Computed values

## wurtzite GaN in P63mc, As on N's site next to Fe on Ga's site, charge +2, spin 5/2, about Cs symmetry, nucleus: As with 1 Fe at 2.32 Å and 3 Ga at 2.35 to 2.42 Å, part of the defect, 2.32 Å from the atom with the most spin
hybrid DFT (HSE06) results
remark: a state with opposed spins is lower; not HSE06's ground state; the isotropic part lacks core polarization; in a test radical the isotropic part was over 25% off the all-electron value
principal ⁷⁵As hyperfine value (smallest in size): -0.95 MHz
principal ⁷⁵As hyperfine value (middle in size): -67.1 MHz
principal ⁷⁵As hyperfine value (largest in size): 89.4 MHz

## diamond-cubic Ge, As_Ge–Vac_Ge complex, at the measured lattice, charge 0, spin 1/2, about Cs symmetry, nucleus: As with 3 Ge at 2.48 Å, part of the defect, 3.62 Å from the atom with the most spin
hybrid DFT (HSE06) results
remark: probably depends on the cell's size; sensitive to the k-mesh; rough, as it's sensitive to the k-mesh; the isotropic part lacks core polarization; in a test radical the isotropic part was over 25% off the all-electron value
principal ⁷⁵As hyperfine value (smallest in size): -0.16 MHz
principal ⁷⁵As hyperfine value (middle in size): 1.63 MHz
principal ⁷⁵As hyperfine value (largest in size): 2.59 MHz